Calculated properties

At the MGGAC level, hexagonal CoNi$_3$SiGe (space group P$\bar{6}$m2, no. 187) shows a reflectivity R(λ = 589 nm) of 50.72 %, a refractive index at 589 nm of 2.342, an Im(ñ) at 589 nm of 2.800, a refractive index at 193 nm of 2.244 and an Im(ñ) at 193 nm of 2.320.

At the PBEsol level, kesterite CdCu$_2$GeSe$_4$ (at the lattice parameters of MgCu$_2$GeSe$_4$) shows a reflectivity R(λ = 589 nm) of 27.05 %, a refractive index at 589 nm of 2.912, an Im(ñ) at 589 nm of 0.814, a refractive index at 193 nm of 1.957 and an Im(ñ) at 193 nm of 2.134.